Calculated properties

[DFT-HSE06] hafnium silicate (HfSiO4) [I41/amd], Fe_Hf, in its lowest form at each charge (remark: the supercell may bias an open shell's anisotropy; not checked against measurements): slope of the formation energy with tensile biaxial strain in the (001) plane (charge -2, Fermi level at the valence band top) = -49 meV/%, slope of the formation energy with tensile strain under uniaxial stress along [100] (charge -2, Fermi level at the valence band top) = -24 meV/%
[r2SCAN+rVV10] vacancy-compensated Ho-doped ZrO2 in the antipolar Pbca structure, 18.8% Ho on cation sites, 4.69% V_O on O sites, stress-free, one quasi-random Zr26Ho6O61 cell (remark: not checked against measurements; the polar phase is strongly distorted; a more distorted form of the stress-free polar phase is lower; the antipolar phase is strongly distorted; a more distorted form of the stress-free antipolar phase is lower): energy relative to the polar Pca21 phase = -10.4 meV per formula unit
[r2SCAN+rVV10//rev-vdW-DF2] the reaction Rh(acac)(cod)* → Rh(cyclo[CCH2CH2CHCHCH2CH2CH])(acac)* + H* on Rh(100), acac: acetylacetonate, cod: 1,5-cyclooctadiene (remark: the same calculation in rev-vdW-DF2 missed its lab check): activation barrier from the adsorbed reactant = 0.08 eV, energy of the transition state relative to the gas-phase reactant = -3.92 eV
[PBEsol on HSE06 geometries] 4H-SiC [P63mc], Be on Si's site next to Be on Si's site, 4H polytype, charge -1, spin 1/2, on the hexagonal site of Si and the hexagonal site of Si, about C1 symmetry, nucleus: C with 1 Be at 1.80 Å and 3 Si at 1.84 to 1.86 Å, 3.21 Å from the atom with the most spin: isotropic ¹³C hyperfine coupling a = 9.80 MHz, axial ¹³C hyperfine coupling b (A∥ = a + 2b) = 6.68 MHz, net spin on the atom (in its Voronoi cell) = 0.064 electrons
[HISS] α-alumina [R-3c], F_O-V_O pair, net spin 0 μB at charge +3 and 1 μB at charge +2, in a metastable form at charge +3 (remark: the pair isn't bound at some charges; such values missed their lab check): vertical emission energy if radiative (electron capture at charge +3) = 4.03 eV, vertical photoionization energy (electron release from charge +2) = 7.37 eV, vertical emission energy if radiative (hole capture at charge +2) = 2.08 eV, vertical photoionization energy (hole release from charge +3) = 5.42 eV
[DFT-PBEsol] (0001)-oriented β-Si3N4 with 6.0 NH2 and 6.0 NH surface species per nm², band of the bend of CH bonded to two C and Ru (mixed with the C-C stretch of CH bonded to two C and Ru; the 3rd highest in wavenumber of 4 such; 3 modes per cell) at the reacting site after the step N-H* + Ru(EtCp)(dmpd) → N-Ru(EtCp)* + Hdmpd (dmpd = 2,4-dimethylpentadienyl), 1.5 nm² cell (remark: not checked against measurements; the product may have lower forms; rough, from few k-points): infrared intensity (per cell, summed over both in-plane directions) = 140 km/mol
[DFT-HSE06] aluminum nitride (AlN), Y_Al-Zr_Al pair, charge 0, spin 1/2, about Cs symmetry, nucleus: Zr with 5 N at 2.05 to 2.72 Å, part of the defect and with the most spin (remark: not checked against measurements; the sign means little, as η is near 1): quadrupole coupling eQVzz/h of ⁹¹Zr = 13.0 MHz, field-gradient asymmetry η = 0.98
[DFT-r2SCAN] a-In-Zn-O (cation ratio In:Zn = 5:1), O atom (bonded to 4 In; 2.82 Å from the defect) at an O vacancy holding one H (charge -1; as H on metal; the missing O was bonded to 3 In; nearest metals In at 1.8 Å, In at 2.1 Å, In at 2.4 Å, In at 3.4 Å and In at 3.6 Å) (remark: not checked against measurements; a learned potential made the glass; it may ionize in a larger cell; metals trap two of the electrons, and in HSE06 such forms are almost never as stable as charge +1; without the cell's charged background, about 0.2 eV higher per unit of positive charge; with the core hole its sign may differ): initial-state O 1s binding-energy shift (relative to its element's mean in the defect-free film) = 0.65 eV, initial-state O 1s binding-energy shift (relative to the same atom without the defect) = 0.17 eV
[binary-encounter-Bethe (BEB) theory on G0W0 levels//ωB97X-D3(BJ)] gaseous HfF(NMe2)3, name: tris(dimethylamido)fluorohafnium (remark: not checked against measurements): total electron-impact ionization cross section at 10 eV = 0.797 Å², total electron-impact ionization cross section at 12 eV = 1.99 Å², total electron-impact ionization cross section at 15 eV = 4.72 Å², total electron-impact ionization cross section at 20 eV = 11.5 Å², total electron-impact ionization cross section at 30 eV = 21.4 Å², total electron-impact ionization cross section at 50 eV = 29.6 Å²
[PBEsol ΔSCF on HSE06 geometries] Si(110) with an overlayer of SiO2, Si atom (bonded to 4 O at 1.59 to 1.63 Å; bonded to the added O; 4.3 Å into the amorphous SiO2 from the interface) at a Si dangling bond (backed by three O) with added OH (charge 0; 4.5 Å into the amorphous SiO2 from the interface) in a stack (remark: atoms' shifts narrowly missed their lab check; one small model of the interface; the frozen core made Si's shifts 12% too large in test molecules): core-level Si 2p binding-energy shift (relative to the same atom without the defect) = 0.22 eV, initial-state part of the Si 2p shift (relative to the same atom without the defect) = 0.13 eV, final-state (screening) part of the Si 2p shift (relative to the same atom without the defect) = 0.09 eV
[r2SCAN+rVV10 with HSE06 band edges] gamma-indium monoselenide, Au_i (remark: a lower state may be missing; a charge may not be stable): zero phonon line (hole capture at charge 0) = 0.83 eV, relaxation energy (hole capture at charge 0) = 0.48 eV
[PBE0-D3(BJ) on r2SCAN+rVV10 geometries] non-crystalline Ga2O3, reaction Ga-O + NH3 → Ga-NH2 + H-O of one molecule with one Ga-O bond, at one 1.88 Å bond picked as typical, with the attacked Ga bonded to 4 O, and the leaving O to 3 Ga at angles of 123° and 136° to the bond (remark: barely checked against measurements; a learned potential made the glass; other bonds change too; probably about 0.2 eV too low, to judge by coupled cluster on molecules; the search is unsure in glasses with a metal; the attacked bond doesn't fully break): transition-state energy (relative to the free gas and the empty glass) = 2.13 eV
[PBEsol ΔSCF on r2SCAN+rVV10 geometries] hydroxylated anatase TiO2(001) surface (4.7 terminal OH/nm²), C atom (bonded to 3 H and O; one of 3 alike) of intact adsorbed Si(nPr)(OMe)3, coverage 0.78 per nm² (remark: not checked against measurements; the real surface's full reconstruction is left out): core-level C 1s binding-energy shift (relative to C bonded to 3 H and O in gaseous Si(nPr)(OMe)3, a mean over 3 such atoms) = -0.26 eV
[DFT-r2SCAN] a regular O atom near the interface of SiO2 on 4H-SiC(1-100), 2.0 Å into the amorphous SiO2 from interface 1, total charge +1, reaction: among the atoms of H in a bond of the channel, a step that breaks C-H and forms O-H (remark: one path at one site in one model; the products have a lower arrangement; not checked against measurements): reaction energy (final less initial state) = 0.29 eV
[PBEsol on r2SCAN geometries] initially bare Al(100), then modified (added F: 0.8 per nm²), recoil ejection of AlF from the surface, kick along the outward normal to the group AlF as a whole with ligands that it shared with its neighbours, which has 8 Al-Al and 1 F-Al bonds to the surface and whose Al lies 1.16 Å below the highest atom, 1.27 nm² cell at 0 K (remark: the same calculation in r2SCAN missed its lab check on differences between elements' cohesive energies): frozen-atom removal energy (to take neutral AlF far away with every atom frozen) = 2.83 eV
[LAK on r2SCAN geometries] amorphous In-Ga-Zn oxide (In:Ga:Zn = 2:1:3), O atom (bonded to 2 In and 2 Ga; 3.49 Å from the defect) at an O vacancy holding one H (charge -1; as H on metal; the missing O was bonded to 2 In, 1 Ga and 1 Zn; nearest metals In at 1.8 Å, In at 2.2 Å, Ga at 2.4 Å, Zn at 2.8 Å and Zn at 3.4 Å) (remark: such values missed their lab check; a learned potential made the glass; it may ionize in a larger cell; metals trap two of the electrons, and in HSE06 such forms are almost never as stable as charge +1; includes a lasting rearrangement of the glass): quadrupole coupling C_Q of ¹⁷O = -1.36 MHz
[rev-vdW-DF2//r2SCAN+rVV10] Ge(100)-(2×1), with one H on each dimer atom, after replacing 6.3 H per nm² by Cl, removal of one surface atom as GeCl(g), 1.28 nm² cell (remark: not checked against measurements; an upper bound): removal energy (at the easiest site found, with any ligands taken from the surface) = 3.93 eV
[HSE06 on r2SCAN geometries] amorphous In-Ga oxide (In:Ga = 1:1), H atom (neighbours Ga at 1.63 Å (which has 3 O), In at 1.99 Å (4 O); nearest O at 2.45 and 2.65 Å) at an O vacancy holding one H (charge 0; as H on metal; the missing O was bonded to 1 In and 2 Ga; nearest metals In at 2.1 Å, Ga at 2.1 Å, Ga at 2.2 Å, Ga at 3.1 Å and In at 3.4 Å) (remark: a learned potential made the glass; this form is never the stable one in HSE06): net s spin on the atom (in its PAW sphere) = 0.005 electrons
[r2SCAN+rVV10] non-crystalline Si4O5N2, reaction Si-O + HBr → Si-Br + H-O of one molecule with one Si-O bond, at one 1.61 Å bond picked as typical, with the attacked Si bonded to 3 O and 1 N, and the leaving O to 2 Si at an angle of 149° to the bond, with the molecule beside it, before it reacts (remark: a learned potential made the glass): Bader charge of the attacked Si = 3.23 e, Bader charge of the leaving O = -1.64 e, Bader charge of the molecule's Br = -0.14 e, Bader charge of the transferred H = 0.14 e
[DFT-r2SCAN] Ta5N6 [P63/mcm], F at a vacancy trap on the Ta sublattice, the lowest of the inequivalent Ta sites, F next to 2 Ta and 4 N (remark: the real crystal is probably full of vacancies, unlike this ideal one; rough, from a coarse k-mesh): relaxation volume = 4.8 Å³
[r2SCAN+rVV10] Si0.5Ge0.5(100)-(2×1), with one H on each dimer atom, etch step Cl2(g) → Cl (on a further Ge) + Cl (on a further Si), with the surface's Si-Ge parted (the first reaction of Cl2 near the Ge-Si back bond of (*Ge)(*Si)(*SiH)GeH), at a site with one Ge that starts bonded to H at 1.54, Si at 2.40, Si at 2.46 and Ge at 2.44 Å, 1.22 nm² cell (remark: one random arrangement of the alloy): Cl-Cl distance at the transition state (a bond that the reaction breaks) = 2.27 Å
[HSE06 on r2SCAN geometries] a-In-Zn-O (cation ratio In:Zn = 1:5), O atom (bonded to 4 Zn at 1.95 to 2.11 Å), defect-free, quenched sample 5 (remark: such values missed their lab check; a learned potential made the glass): quadrupole coupling C_Q of ¹⁷O = 3.46 MHz
[r2SCAN+rVV10 on r2SCAN geometries] an extra Ir atom in amorphous La2Si2O7, charge -1, Fermi level at mid-gap, mean over cells' lowest sites (remark: not checked against measurements; a learned potential made the glass): solution energy (against bulk Ir) = 3.82 eV, solution energy (against a free Ir atom) = -3.76 eV
[r2SCAN+rVV10] non-crystalline GeSe2, reaction Se-Se + CH3OH → Se-OCH3 + H-Se of one molecule with one Se-Se bond, at one 2.31 Å bond picked for a low product, with the attacked Se bonded to 1 Se and 1 Ge, and the leaving Se to 1 Se and 1 Ge at an angle of 108° to the bond, at the transition state (remark: a learned potential made the glass; the highest of 2 saddles): imaginary wavenumber with the rest of the glass held still = 97 cm-1, distance from the attacked Se to the leaving Se = 2.72 Å, distance from the attacked Se to the molecule's O = 1.89 Å, distance from the molecule's O to the transferred H = 2.23 Å, distance from the leaving Se to the transferred H = 1.50 Å